Calculated properties

Crystal	Case	Theory	Remark	Through-thickness electric field in the film (positive along P, negative against it) [MV/cm]
ferroelectric o-phase (Pca21) HfO$_{2}$ (001) layer between two grounded Pt (111) contacts	8 cation layers, mismatch taken up by straining the fcc Pt, abrupt interfaces, no domain walls, P = 0 taken at cubic fluorite	r²SCAN+rVV10	not checked against measurements; the electrode is strained by up to 6.2%; an electrode reconstructed	3.1
a shorted capacitor of polar (Pca21) ZrO2 (001) between Ti-ended TiN(111) electrodes	8 cation planes thick, rock-salt TiN strained to fit the film, abrupt single-domain model, polarization counted from cubic fluorite, with 1/2 N added for each outermost cation at its top interface, polarized away from the top interface	RPBE on r²SCAN+rVV10 geometries	not checked against measurements; a band edge is near the Fermi level in r2SCAN+rVV10, so carriers may spill into the film	-3.4